First-principles data

Formula  Space group  Case  Functional  Remark  Result
omega-Nb  -  uniaxially strained by +3% along [1-100]  EAM (force field)  -  energy difference ΔE with respect to the unstrained lattice 3.437 meV atom⁻¹; σ_uniaxial (tensile > 0) 2.057 GPa
Ta3Mo5  No. 38  -  DFT (PBEsol)  -  lowest q = 0 optical phonon frequency ν_opt (minus sign if imaginary) 121.1 cm⁻¹; electron-phonon coupling strength λ 0.269; electron MFP at room temperature 15.53 nm
La2YSn  No. 123  -  WC  -  electronic DOS in a window of about ±0.2 eV centered on the Fermi energy 1.294 states/eV per atom; Fermi-surface average of vF 2.945 10⁵ m/s
BaHfN2O8  No. 12  -  DFT (r2SCAN)  without LO-TO splitting  highest optical phonon frequency at Γ 1083 cm⁻¹
Hf3SSe2Te3  P3m1  -4.5% biaxial strain in the (0001) plane  rVV10  -  lowest q = 0 optical phonon frequency ν_opt (minus sign if imaginary) 17.76 cm⁻¹
BaLaSc2O6  No. 225  -  SevenNet-l3i5 (machine-learned potential)  -  V/N 14.2 A^3/atom
GeBi2Te4  R-3m  -3.6% uniaxial strain along [1-100], other dimensions held  rVV10  -  lowest q = 0 optical phonon frequency ν_opt (minus sign if imaginary) 18.71 cm⁻¹
VPtSSe3  No. 6  -  rVV10  -  calculated VBM–CBM gap 0.00 eV
GeSi5  No. 44  uniaxially strained by -0.75% along [010]  LAK  -  calculated minimum direct energy gap 1.632 eV
NbSiAs  P4/nmm  -1% biaxial strain in the (110) plane  DFT (r2SCAN)  -  electron-phonon coupling strength λ 0.162; electron MFP at room temperature 13.04 nm
TiNb2Ga  P42/mmc  -  HSEsol  -  V/N 16.3 A^3/atom
Hf2N  R-3m  -  DFT (PBEsol)  -  enthalpy of formation -1.27 eV/atom
CuPbAsO4  P-1  -  DFT (r2SCAN)  -  calculated minimum direct energy gap 2.315 eV
SrHgIn2Ge  No. 107  under biaxial strain of -2.4% in the (110) plane  mBEEF  -  V/N 26.0 A^3/atom
Li4AgAu3Se4  No. 12  -  DFT (PBEsol)  -  bulk modulus B0 31 GPa
Ti2RuMoN4  No. 187  -  OFR2  -  calculated VBM–CBM gap 0.00 eV
Ba2SrSc  No. 99  -  DFT (r2SCAN)  -  enthalpy of formation 0.24 eV/atom
MgSnO3  No. 11  under biaxial strain of +1.5% in the (001) plane  r2SCAN+D3(BJ)  -  V/N 13.8 A^3/atom
Hf3S4Se2  No. 8  -  hybrid DFT (HSE06)  doubtful: it includes the strain energy of another functional's geometry  enthalpy of formation -1.68 eV/atom
Mg4SnTe5  No. 71  -  DFT (PBEsol)  -  bulk modulus B0 49 GPa
Hg3Ga3S3Te2Se  P31m  -  HSE06+D3(BJ)  -  electronic DOS in a window of about ±0.4 eV centered on the Fermi energy 0.179 states/eV per atom
KBiNb2O6  P4mm  -  DFT (PBEsol)  -  lowest q = 0 optical phonon frequency ν_opt (minus sign if imaginary) 39.27 cm⁻¹
Ga6P3As2Sb  No. 115  -  PET-MAD-S 1.6 (machine-learned potential)  -  bulk modulus B0 67 GPa
MgZn5S2Te4  No. 156  -  DFT (r2SCAN)  -  electron effective mass 0.18 m0